Calculated properties

We ran PET-OMat-S (machine-learned potential) on GdAsO4 in I4_1/amd (+1.12% shear strain between [110] and [001]) and found that its energy relative to the unstrained cell is 0.288 meV/atom and its shear stress is 0.581 GPa. When Cs2CaCd2S4 in C2/m (+2.4% uniaxial strain along [100]) is calculated with PBEsol, the energy relative to the unstrained cell is 1.934 meV/atom and the uniaxial stress, positive in tension is 0.901 GPa. When ordered Mg0.75Zn0.25O in P3m1 (+2% uniaxial strain along [0001]) is calculated with PBEsol, the energy relative to the unstrained cell is 2.182 meV/atom and the uniaxial stress, positive in tension is 3.280 GPa. When 4H-SnS2 (+1.12% shear strain between [1-100] and [0001]) is calculated with PET-OMat-S+D3(BJ) (machine-learned potential), the energy relative to the unstrained cell is 0.072 meV/atom and the shear stress is 0.092 GPa. When FeB in Cmcm (+2.4% biaxial strain in the (001) plane) is calculated with MACE-MPA-0 (machine-learned potential), the energy relative to the unstrained cell is 9.810 meV/atom and the mean in-plane stress, positive in tension is 8.479 GPa. When ZnS in P3m1 (-0.5% biaxial strain in the (10-10) plane) is calculated with LDA, the energy relative to the unstrained cell is 0.440 meV/atom and the mean in-plane stress, positive in tension is -0.752 GPa. We ran vdW-DF-C09 on wurtzite CdS (+1% uniaxial strain along [11-20]) and found that its energy relative to the unstrained cell is 0.309 meV/atom and its uniaxial stress, positive in tension is 0.423 GPa. When Ca2AgO6I in R3 (+4.5% uniaxial strain along [1-100]) is calculated with MACE-MPA-0+D3(BJ) (machine-learned potential), the energy relative to the unstrained cell is 7.298 meV/atom and the uniaxial stress, positive in tension is 3.749 GPa.